{"formula": "Rb2KRhCl6", "sg": "P-3m1", "case": "(11-20) surface, 10.5 Å film", "xc": "sX-LDA", "calculated energy gap [eV]": 3.32}
{"formula": "ScCuSe2", "sg": "P-3m1", "xc": "PBEsol", "bulk modulus B [GPa]": 87}
{"formula": "ordered In0.1Al0.9Sb", "sg": "P1", "case": "neutral point defect v_{Al} (site 9 of 9), 40 atoms per supercell, pure elements as reference", "xc": "r2SCAN+D4", "remark": "doubtful", "energy of formation [eV]": 2.75}
{"formula": "LiCNS(010) surface", "sg": "Pnma", "case": "5.4 Å thick", "xc": "vdW-DF3-opt2", "remark": "doubtful: the cells may differ in a second way, such as a distortion that only some of them made, so their differences needn't come from the stated change", "electron affinity (EA) [eV]": 2.83}
{"formula": "Mg6Ga5Al", "sg": "Immm", "xc": "r²SCAN", "volume per atom [Å3/atom]": 18.5}
{"formula": "SrMn2F6", "sg": "C2/m", "case": "(010) surface, 8.1 Å film", "xc": "PBEsol", "remark": "not the ground state", "ionization energy [eV]": 4.35}
{"formula": "Y2PtN2", "sg": "I4/mmm", "case": "point defect C_{N}, on 1 of 10 sublattice sites", "xc": "HSE06", "mean density of states in a window of roughly ±0.4 eV centred on EF [states/eV per atom]": 0.197}
{"formula": "NaCl-type InTe", "case": "point defect Ca_{In}, on 1 of 16 sublattice sites", "xc": "MS-B86bl", "remark": "doubtful: it includes the strain energy of another functional's geometry", "ΔE_sub [eV]": -2.29}
{"formula": "Fe3CoNi3(11-20) surface", "sg": "R3m", "case": "6.2 Å thick", "xc": "PBEsol", "γ_surf [J/m^2]": 2.67}
{"formula": "Cu5In(100) surface", "sg": "Cmmm", "case": "3.8 Å thick", "xc": "PET-OMAD-S (machine-learned potential)", "γ_surf [J/m^2]": 1.44}
{"formula": "In2GaAl5N8", "sg": "Cm", "case": "point defect Ge_{In} (site 1 of 2), on 1 of 4 sublattice sites", "xc": "HSE06", "calculated widest gap in the density of states around EF [eV]": 3.025, "calculated energy of the lowest unoccupied state relative to the highest occupied state [eV]": 0.000}
{"formula": "In2Ga2S5Se(100) surface", "sg": "C2", "case": "18.6 Å thick", "xc": "PET-OMat-S (machine-learned potential)", "remark": "doubtful: the cells may differ in a second way, such as a distortion that only some of them made, so their differences needn't come from the stated change", "γ_surf [J/m^2]": -0.22}